[r2SCAN+U] NiBi₂O₆ (P4₂/mnm, no. 136): distance to the next valence band of its spin = 0.00 eV
[r2SCAN+rVV10] Np₂MnK₂Se₆ (C2/m, no. 12): distance to the next valence band of its spin = 0.01 eV
[r2SCAN+U+rVV10] Fe₂BaI₈ (C2/m, no. 12): distance to the next valence band of its spin = 0.00 eV
[r2SCAN+U] MnAs3O9 (C2221): distance to the next valence band of its spin = 0.00 eV
[r2SCAN+U] MoGaMgO₄ (Imma, no. 74): distance to the next valence band of its spin = 0.00 eV
[r2SCAN+rVV10] UPa₂Cs₃As₆ (C2/m, no. 12): distance to the next valence band of its spin = 0.04 eV
[r2SCAN meta-GGA] 6H-perovskite Ru₂GdBa₃O₉: distance to the next valence band of its spin = 0.00 eV
[r2SCAN+U] tetragonal CoLa₂O₄ (I4/mmm, no. 139): distance to the next valence band of its spin = 0.33 eV